Simulation summary

amorphous Si3N4 bearing fluorine and NH in a rearranged geometry, one impact of a neutral 35 eV Ar atom, 0° incidence (along the normal), aimed 0.1 Å from the top Si atom, passing an F 0.6 Å above the top at 0.69 Å and an Si 0.8 Å below the top at 0.10 Å, slab temperature 0 K, depths from the uppermost host atom, positive into the slab by r2SCAN molecular dynamics (remark: the total energy wasn't well conserved; one trajectory, not a mean; a learned potential made the glass) => slab KE at t = 1 fs 0.00 eV, slab KE at t = 6 fs 0.00 eV, slab KE at t = 11 fs 0.05 eV, slab KE at t = 16.5 fs 2.77 eV, slab KE at t = 17.7 fs 4.90 eV, slab KE at t = 23.9 fs 17.56 eV
chlorine-terminated silicon (100) in the 2×1 reconstruction (one Cl at each end of every dimer), one impact of a neutral 5 eV F atom, 0° incidence, line of flight 1.91 Å from Si located 1.2 Å under the top and 0.14 Å from Si located 2.5 Å under the top, surface temperature 0 K, depths relative to the host's highest atom, below positive by r2SCAN molecular dynamics (remark: the total energy wasn't well conserved; one trajectory, not a mean) => slab KE at t = 50.4 fs 0.10 eV, slab KE at t = 57.8 fs 0.10 eV, slab KE at t = 68.1 fs 2.12 eV, slab KE at t = 137.7 fs 1.89 eV, slab KE at t = 179.2 fs 3.52 eV, slab KE at t = 262.7 fs 3.76 eV
single WSe2 sheet, one impact of a neutral 25 eV H atom, along the surface normal, aim point offset 0.1 Å from the uppermost W atom, line of flight 1.84 Å from a top-layer Se and 1.87 Å from a second top-layer Se, substrate at 0 K, depths positive below the host's highest atom, negative above by r2SCAN molecular dynamics (remark: one trajectory, not a mean) => slab KE at t = 51.7 fs 0.25 eV
bare TiN(100), one impact of a neutral 15 eV Ar atom, incident along the normal, aimed at a point 0.1 Å from the highest atom, which is N, on a line that passes 0.10 Å from N at the top and 0.10 Å from Ti 2.2 Å below the top, slab at 0 K, depths below the host's highest atom, negative above it by r2SCAN molecular dynamics (remark: one trajectory, not a mean) => slab KE at t = 204 fs 3.28 eV
bare (-111)-oriented monoclinic HfO2 surface, one impact of a neutral 25 eV O atom, 0° off-normal, 0 K slab, initial line of flight 0.80 Å from O (z = 1.2 Å) and 1.59 Å from Hf (z = 1.2 Å), depth z positive into the slab from the outermost host atom by r2SCAN molecular dynamics (remark: one trajectory, not a mean) => slab KE at t = 19.4 fs 2.51 eV, slab KE at t = 23.8 fs 8.64 eV, slab KE at t = 40.4 fs 9.77 eV, slab KE at t = 70.1 fs 7.61 eV, slab KE at t = 105.3 fs 10.19 eV, slab KE at t = 218.6 fs 11.48 eV